crystal, symmetry, theory, result, measured
Cu3AmTe3, R-3, r2SCAN, avg. Bader vol. (Cu) 15.6 Å3; avg. Bader vol. (Am) 22.8 Å3; avg. Bader vol. (Te) 34.5 Å3, -
Ba2ScF8, C2/m, r2SCAN, density ρ 4.72 g/cm³, -
C17H14S, P-1, r²SCAN+rVV10, avg. Bader vol. (C) 10.5 Å3; avg. Bader vol. (H) 6.6 Å3; avg. Bader vol. (S) 27.3 Å3, -
EuPu2H8, Immm, r2SCAN, volume 10.5 A^3/atom, -
Zr4Al, I4/m, r2SCAN, ratio of absorption cross-section to particle volume for a small sphere suspended in water at wavelengths of 400 to 700 nm 14 μm²/μm³; ratio of absorption cross-section to particle volume for a small sphere suspended in water at wavelengths of 700 to 1350 nm 4.2 μm²/μm³, -
Mg2Co5SnB2, P4/mbm, r2SCAN, volume 11.4 A^3/atom, -
BaY2ZnO5, Pnma, r2SCAN, electron effective mass along the b axis 0.84 m_e; electron effective mass along the c axis 0.99 m_e; effective electron mass in the a direction 4.0 m_e, -
Cs3PbHg2F9, P-3m1, r2SCAN, conduction-band density-of-states effective mass 0.46 m_e; effective DOS N_c (T = 300 K) 7.8e+18 cm^-3; CB1–CB2 separation 2.52 eV; hole effective mass 0.81 m_e; hole DOS mass m_dh 1.3 m_e; N_V (300 K) 3.6e+19 cm^-3, -
V6CoAu, Pm-3, r2SCAN, electric field gradient V_zz at V 2.01 ×10²¹ V/m²; η of the EFG at V 0.61; size of the V NMR quadrupolar coupling C_Q 2.53 MHz; highest nuclear quadrupole resonance frequency of vanadium 0.521 MHz; electric field gradient V_zz at Co -0.71 ×10²¹ V/m²; η of the EFG at Co 0.00, -
Sc5GaSb3, Pnma, r2SCAN, ΔH_f -0.98 eV atom⁻¹, -
Y3RhGa3, C2/m, r2SCAN, interband part of Im ε(ω) at a photon energy of 3 eV 9.4; interband part of Im ε(ω) at a photon energy of 5 eV 8.3, -
Ba2AgAuSb2, P-6m2, r²SCAN+rVV10, barium 5d density of states at the Fermi energy per eV per barium atom 0.005; silver 4d density of states at the Fermi energy per eV per silver atom 0.004; gold 5d density of states at the Fermi energy per eV per gold atom 0.007; antimony 5s density of states at the Fermi energy per eV per antimony atom 0.001; antimony 5p density of states at the Fermi energy per eV per antimony atom 0.025, -
Rb3Tl3CoBr8, R-3m, HSE06, calculated direct gap E_g^dir 3.49 eV; calculated band gap with SOC 3.42 eV, -
NaTiCl2F2, C2/c, r²SCAN+U, average Na Bader charge 0.91 e; average Ti Bader charge 2.06 e; average Cl Bader charge -0.72 e; average F Bader charge -0.77 e, -
SrCrF4, C2/c, r²SCAN+U, energy above the convex hull 37 meV per atom; density ρ 4.06 g/cm³, "SrCrF4 (I-4c2): density = 4.07 g/cm³ (X-ray density, X-ray diffraction)"
ZrMnAu6, C2/m, r²SCAN + spin-orbit coupling, magnetocrystalline anisotropy constant 0.18 MJ/m³; magnetic anisotropy energy (MAE) 0.16 meV per magnetic atom; anisotropy field 1.2 T; magnetic hardness parameter κ 1.27; upper limit of the energy product 27 kJ/m³; magnetization due to electron spin 0.37 T, -
Sc5CSe4, I4/m, r2SCAN, scandium 3d density of states at the Fermi energy per eV per scandium atom 0.82; carbon 2p density of states at the Fermi energy per eV per carbon atom 0.034; selenium 4p density of states at the Fermi energy per eV per selenium atom 0.042, -
Li15Pd4, I-43d, r2SCAN, average Li Bader charge 0.84 e; average Pd Bader charge -3.15 e, -
SrMnGe2, P21/m, r2SCAN, minimum manganese–germanium bond distance d_min 2.51 angstrom; minimum strontium–germanium bond distance d_min 3.30 angstrom, -
NaHgAlCl4, P21/m, r²SCAN + spin-orbit coupling, r2SCAN gap with SOC 3.86 eV, -
K6AmO6, R-3, r2SCAN, onset of opposite-spin states below the top of the valence band 0.99 eV; opposite-spin conduction band edge above the CBM 1.55 eV, -
AgNp4O12, P-1, r²SCAN shifted to the HSE06 gap, refractive index at 589 nm in a direction 55° from the a axis 2.20; index of refraction at 589 nm for light polarized 30° from the c-axis 2.28; n(589 nm) at 36° from the b axis 2.36, -
Cu3CrF8, C2, r²SCAN+U, ΔH_f -2.09 eV atom⁻¹, -
Sr2(NO3)(OH)3, P-62m, r2SCAN, elastic constant C11 98.6 GPa; elastic constant C12 52.7 GPa; elastic constant C13 32.4 GPa; elastic constant C33 116 GPa; elastic constant C44 13.1 GPa, -